Computed values

Compound, Case, Functional, Remark, Vibrational frequency in the harmonic approximation [cm-1]
"Si(110), with one H on each top Si atom", "gain peak (mostly the umbrella of CH3 bonded to Si) in the infrared difference spectrum (after less before, reacting groups only, field normal to the surface, 20 cm-1 line width) of the step Si-H* + SiMe3(NMe2) → Si-SiMe3* + HNMe2, 1.3 nm² cell", r²SCAN+rVV10, the product may have lower forms, 1266